Calculations on a phosphorus–indium divacancy in zinc blende InP (charge +1, spin 1/2, about Cs symmetry, nucleus: In with 4 P at 2.56 Å, 4.8 Å from the atom with the most spin) with HSE06 (remark: the isotropic part lacks core polarization) yield an A(¹¹⁵In) principal value (smallest in magnitude) of -14.3 MHz, a principal ¹¹⁵In hyperfine coupling constant of intermediate magnitude of -14.4 MHz and a principal ¹¹⁵In hyperfine coupling constant of largest magnitude of -15.4 MHz.

Calculations on an In vacancy adjacent to a Ga-on-Zn antisite in InGaZnO4 (P2/m) (Ga and Zn ordered in rows, charge -1, spin 1/2, on the In site with 6 O at a mean 2.19 Å, about Cs symmetry, nucleus: In with 6 O at 2.15 to 2.21 Å, 3.83 Å from the atom with the most spin) with HSE06 (remark: the isotropic part lacks core polarization) yield an A(¹¹⁵In) principal value (smallest in magnitude) of -1.51 MHz, a principal ¹¹⁵In hyperfine coupling constant of intermediate magnitude of -2.64 MHz and a principal ¹¹⁵In hyperfine coupling constant of largest magnitude of -2.72 MHz.